When acid-assisted Si–F hydrolysis of Si(OH)₃-F in water (acid: H₃O⁺) (4 further explicit waters, etchant at 1 mol/L, associative path) is calculated with PBE0-D3(BJ)/SMD//B3LYP-D4 (remark: this method missed its lab check; the change with temperature is unreliable; probably too high, as the hydronium must stay beside the bond), the log10 of the Eyring rate per bond in s⁻¹ (80 °C, 1 mol/L of etchant) is -1.8 and the log10 of the Eyring rate per bond in s⁻¹ (160 °C, 1 mol/L of etchant) is -1.1.
When a surface Ta atom (bonded to 10 Ta, and to Cl of the adsorbate; level with the adsorbate-free surface's top heavy atom; one of 6 alike) beside intact adsorbed HfCl4 on bare Ta(110) slab (coverage 0.81 per nm²) is calculated with r2SCAN on r2SCAN+rVV10 geometries (remark: partly dissociated, with a bond stretched by over 18%), the Bader charge of Ta (ground state) is 0.06 e, the Bader charge of Ta (with the core hole, counting its charge) is -0.62 e and the range of the initial-state Ta 4f7/2 shifts over the like atoms (highest less lowest) is 0.16 eV.
We ran r2SCAN+rVV10//rev-vdW-DF2 on CH3 adsorbed on Al-terminated RuAl(100) precovered with 1.9 chd per nm² (1.61 nm² cell, chd: 1,3-cyclohexadiene) (remark: the same calculation in rev-vdW-DF2 missed its lab check on clean surfaces) and found that its adsorption energy (negative if bound) is -2.16 eV.
When an N atom (in C4H13N2Si; bonded to 2 C and Si, and to Zr of the surface) of the adsorbed product of the step O-H* + SiH(NMe2)3 → O-SiH(NMe2)2* + HNMe2 on hydroxylated monoclinic ZrO₂(-111) surface (4.5 bridging OH/nm²) (coverage 0.75 per nm²) is calculated with r2SCAN on r2SCAN+rVV10 geometries (remark: the product may have lower forms), the Bader charge of N (ground state) is -1.49 e, the Bader charge of N (with the core hole, counting its charge) is -1.32 e and the adsorbate's gain of Bader electrons with the core hole (which overstates the charge transfer) is 0.17.
We ran r2SCAN+rVV10 on the band of the O-H stretch of weakly hydrogen-bonded OH bonded to Ga and In (one mode per cell) at the reacting site after the step O-H* + Si(OEt)4 → O-Si(OEt)3* + EtOH on a-InGaZnO₄ surface at a coverage of 6.9 OH/nm² (1.2 nm² cell) (remark: such values missed their lab check in r2SCAN+rVV10; one small patch, and a learned potential made the glass; the product may have lower forms; rough for a hydrogen-bonded group) and found that its anharmonic wavenumber (Morse estimate) is 3541 cm-1.
We ran DFT-PBEsol on antipolar Pbca ZrO₂ co-doped with 3.12% V on the cation sublattice and 1.56% N on the anion sublattice (stress-free, one quasi-random Zr31VO63N cell) (remark: not checked against measurements) and found that its shortest edge of the pseudocubic cell is 5.011 Å, its middle edge of the pseudocubic cell is 5.064 Å and its longest edge of the pseudocubic cell is 5.240 Å.
When the reaction Zr* + 4 F* + 2 HI(g) → Zr vacancy + ZrF2I2(g) + 2 HF(g) at a top Zr atom (originally bonded to 6 F) on β-ZrF4(-111) (1.80 nm² cell) is calculated with ωB97M-V//r2SCAN+rVV10 (remark: r2SCAN+rVV10 missed its lab check on which materials etch), the overall reaction energy per atom removed is 3.45 eV.
When an O atom (of a hydroxyl; neighbours Ga at 1.96 Å (which has 5 O), In at 2.17 Å (6 O), In at 2.64 Å (7 O); H at 1.000 Å; 1.0 Å from the defect) at an O vacancy holding two H (charge +2; as one H on metal and a hydroxyl; the missing O was bonded to 1 In and 2 Ga; nearest metals Ga at 1.9 Å, In at 2.2 Å, Ga at 2.5 Å, Ga at 2.8 Å and Ga at 3.6 Å) in amorphous In-Ga oxide (In:Ga = 1:2) is calculated with DFT-r2SCAN (remark: such values missed their lab check; a learned potential made the glass), the quadrupole coupling C_Q of ¹⁷O is 4.71 MHz and the field-gradient asymmetry η is 0.69.
We ran B3LYP-D4/C-PCM on the first TS of the aqueous MoO₂(OH)-OMoO₂OH + HF reaction (Mo-O bond breaking, cluster model of MoO₃) (no further explicit waters, etchant at 1 mol/L, a path on which the metal first binds the new group; at this point: Mo-F forms and H transfer) and found that its Mo-O distance (bond to the leaving group) is 1.989 Å, its magnitude of the imaginary frequency is 453 cm-1, its Mo-F distance (forming bond) is 2.235 Å and its angle between the forming bond and the bond to the leaving group is 79 degrees.
We ran ωB97M-V/SMD//B3LYP-D4 with 12 explicit outer waters on aqueous [Fe(C2H3O2)2(H2O)4] (octahedral, quintet, ligand bound by 2 carboxyl O; ligand, in any protonation state: acetate) and found that its total intrinsic atomic orbital charge on the outer waters is 0.08 e.
When a recoiling C atom in SiC (space group F-43m) (bonded to 4 Si, 184-atom cell at 0 K, kicked along [-0.2 -1 -0.57], 29° from pointing at a bonded neighbour, on a line that passes 0.9 Å from the Si atom 1.6 Å ahead, one trajectory after a recoil of 35.7 eV) is calculated with PBEsol on r2SCAN geometries (remark: not checked against measurements), the potential energy over the perfect crystal's (at the trajectory's highest frame) is 25.24 eV.
We ran DFT-HSE06 on Re on Hf's site in HfZrO4 (space group P21) (an ordered alloy) and found that its distance from the Re atom to its nearest neighbour, O (charge +3) is 1.75 Å, its displacement of the Re atom from the lattice site (charge +3) is 0.06 Å, its distance from the Re atom to its nearest neighbour, O (charge +2) is 1.82 Å, its displacement of the Re atom from the lattice site (charge +2) is 0.05 Å, its distance from the Re atom to its nearest neighbour, O (charge +1) is 1.94 Å and its displacement of the Re atom from the lattice site (charge +1) is 0.05 Å.
We ran DFT-r2SCAN on the C_Ni–N_Ni defect pair, with both C and N off-center, in NiSi (space group Pnma) (MnP type structure, 96-site supercell) (remark: not checked against measurements; may include binding to the vacancies beside the guests; the two sharing one site, which wasn't tried, may be lower; the interaction reaches far, so further shells and periodic images may matter; only an order of magnitude, with no vibrational entropy) and found that its log10 of the equilibrium pairing constant (the pairs' concentration over the product of the lone atoms', all per host atom, in dilute solution at 100 °C) is 17.6 and its log10 of the equilibrium pairing constant (the pairs' concentration over the product of the lone atoms', all per host atom, in dilute solution at 400 °C) is 9.9.
We ran DFT-PBEsol on an adsorbed Mn4 cluster on otherwise adsorbate-free wurtzite ZnO(10-10) (lowest form found, unreacted with the surface) (remark: the same calculation in r2SCAN+rVV10 missed its lab check; rests on an intact structure that is metastable against reacting with the surface) and found that its binding energy per atom against free atoms (positive if bound) is 2.82 eV and its energy to split into adsorbed clusters of 2 and 2 atoms is -0.22 eV.
When the reaction SiH2I2* → SiHI2* + H* on Si-terminated PtSi(011) (axes b < a < c) precovered with 3.8 CH2CHCH2 per nm² (1.58 nm² cell) is calculated with RPBE//rev-vdW-DF2 (remark: not checked against measurements), the reaction energy (each species adsorbed separately) is -0.75 eV.
We ran HSE06+D3(BJ)//r2SCAN+rVV10 on a cluster of 6 In atoms on the clean β-Si₃N₄(0001) surface (lowest form found, unreacted with the surface) (remark: the same calculation in r2SCAN+rVV10 missed its lab check; the surface is metastable, as it has a lower form) and found that its binding energy per atom against isolated adatoms (positive if bound) is 0.46 eV, its binding energy per atom against free atoms (positive if bound) is 3.53 eV and its energy to split into adsorbed clusters of 4 and 2 atoms is 0.98 eV.
We ran PBEsol ΔSCF on r2SCAN+rVV10 geometries on an Al atom (bonded to 3 Cl, and to O of the surface) of intact adsorbed AlCl3 on α-cristobalite SiO2(101) with 4.9 Si-H per nm² (coverage 0.61 per nm²) (remark: its lab check passed, but had no case like this; its calibration, in a metal, may not carry over) and found that its core-level Al 2p3/2 binding energy (from the vacuum level of the adsorbate-free surface, calibrated to one measured line) is 80.40 eV.
We ran DFT-HSE06 on Mn on B's site in BN (space group F-43m) (charge +2, spin 1, about Td symmetry, nucleus: B with 4 N at 1.55 to 1.57 Å, 4.44 Å from the atom with the most spin, mean of 12 alike) and found that its quadrupole coupling eQVzz/h of ¹¹B is -0.23 MHz, its field-gradient asymmetry η is 0.51 and its net spin on the atom (in its Voronoi cell) is 0.001 electrons.
We ran optB88-vdW//rev-vdW-DF2 on the reaction 1/2 [ScBr3]2(g) + 7/2 Si2Cl6(g) → ScSi(s) + 3 SiBrCl3(g) + 3 SiCl4(g) (remark: this method missed its lab check, putting depositions too far uphill) and found that its electronic reaction energy is 1.55 eV, its reaction free energy with each gas at 1 bar (200 °C) is 0.38 eV, its reaction free energy with each gas at 1 bar (300 °C) is 0.17 eV and its reaction free energy with each gas at 1 bar (400 °C) is -0.03 eV.
When Ag at the Σ3 STGB (boundary plane (111), tilt axis [1-10]) in bcc W (substituting for W, 2.87 solute atoms per nm²) is calculated with r2SCAN + Landauer transport (remark: this method missed its lab check on pure metals' clean boundaries; the functionals differ widely on the added resistance; may not be converged), the specific resistance added to the clean boundary's is 0.14 fΩ m², the specific resistance is 1.61 fΩ m², the mean electron reflection probability is 57.7 % and the Landauer conductance per area is 0.3579 ×10¹⁵ S/m².
When Si diffusion along the Σ9 (114)[1-10] symmetric tilt grain boundary in bcc Mo is calculated with RPBE (remark: the same calculation in r2SCAN missed its lab check), the migration barrier of the pair of substitutional Si and a vacancy on Mo sites (along [1-10]) is 1.20 eV, the migration barrier of the pair of substitutional Si and a vacancy on Mo sites (along [22-1]) is 2.22 eV and the migration barrier of the Si interstitial or interstitialcy (along [1-10]) is 1.14 eV.
When Ti on Ga's site next to interstitial H in beta-Ga2O3 (space group C2/m) (on the Ga site with 6 O neighbours at a mean 2.00 Å, net spin 0 μB at charge +2 and 1 μB at charge +1, in a metastable form at charge +1) is calculated with DD-r2SCAN (remark: the pair isn't bound at some charges; such values missed their lab check), the relaxation energy (charge +2, from the geometry of charge +1) is 1.13 eV, the Huang Rhys factor (charge +2, from the geometry of charge +1) is 19, the effective phonon energy (charge +2, along the +2/+1 configuration coordinate) is 56 meV, the relaxation energy (charge +1, from the geometry of charge +2) is 1.16 eV, the Huang Rhys factor (charge +1, from the geometry of charge +2) is 20 and the effective phonon energy (charge +1, along the +2/+1 configuration coordinate) is 53 meV.
When SiH₃* on Co–Si-terminated CoSi(100) with 1.9 preadsorbed Cp groups per nm² (1.56 nm² cell) is calculated with r2SCAN+rVV10//rev-vdW-DF2 (remark: the same calculation in rev-vdW-DF2 missed its lab check on clean surfaces; the slab's lower magnetic state isn't used; the clean surface's cell may differ in width), the change in adsorption energy from the clean surface (positive if weaker) is -0.05 eV.
When the recoil ejection of SiBr3 from the surface of initially bare Si(100), with buckled dimers (p(2×2)), then modified (added Br: 10.2 per nm²) (kick along the outward normal to the group SiBr3 as a whole, which has 1 Si-Si bond to the surface and whose Si lies 1.15 Å below the highest atom, 1.18 nm² cell at 0 K) is calculated with RPBE on r2SCAN geometries (remark: the same calculation in r2SCAN missed its lab check on differences between elements' cohesive energies), the frozen-atom removal energy (to take neutral SiBr3 far away with every atom frozen) is 1.52 eV.